DFT results

crystal; functional; remark; result
largely disordered Hf3Os on amorphous HfO2 with 2 O/nm² between them; r2SCAN meta-GGA; a learned potential made the glass; "Φ_m of the separated electrode 3.687 eV; unrelaxed W_sep 3.905 J m-2"
crystalline Al3Mo on amorphous ZrO2 with 4.5 O/nm² between them; r2SCAN meta-GGA; a learned potential made the glass; "Φ_m of the separated electrode 4.504 eV; unrelaxed W_sep 3.170 J m-2"
crystalline NbPt in contact with a-Al2O3, with 7 O/nm² at the interface; r2SCAN meta-GGA; a learned potential made the glass; "Φ_m of the separated electrode 5.237 eV; unrelaxed W_sep 2.880 J m-2"
largely disordered Ir3Lu on amorphous ZrO2 with 7 O/nm² between them; r2SCAN meta-GGA; a learned potential made the glass; Φ_m of the separated electrode 4.473 eV
Sn on amorphous HfO2; r2SCAN meta-GGA; a learned potential made the glass; "Φ_m of the separated electrode 4.227 eV; unrelaxed W_sep 0.501 J m-2"
crystalline TaZrC2 on amorphous Al2O3; r2SCAN meta-GGA; a learned potential made the glass; "Φ_m of the separated electrode 3.259 eV; unrelaxed W_sep 1.626 J m-2"
crystalline AlV on amorphous HfSiO4 with 2 O/nm² between them; r2SCAN meta-GGA; a learned potential made the glass; "Φ_m of the separated electrode 4.289 eV; unrelaxed W_sep 1.483 J m-2"
BaHf in contact with a-ZrO2; r2SCAN meta-GGA; a learned potential made the glass; "Φ_m of the separated electrode 2.439 eV; unrelaxed W_sep 2.733 J m-2"
crystalline Mo3Re on amorphous HfSiO4 with 2 O/nm² between them; r2SCAN meta-GGA; a learned potential made the glass; "Φ_m of the separated electrode 4.645 eV; unrelaxed W_sep 2.315 J m-2"
crystalline Zr3W in contact with a-HfO2, with 4.5 O/nm² at the interface; r2SCAN meta-GGA; a learned potential made the glass; "Φ_m of the separated electrode 3.803 eV; unrelaxed W_sep 3.552 J m-2"
Re3Ti in contact with a-HfO2; r2SCAN meta-GGA; a learned potential made the glass; "Φ_m of the separated electrode 3.751 eV; unrelaxed W_sep 3.408 J m-2"
largely disordered SrTl in contact with a-HfO2; r2SCAN meta-GGA; a learned potential made the glass; "Φ_m of the separated electrode 2.662 eV; unrelaxed W_sep 2.406 J m-2"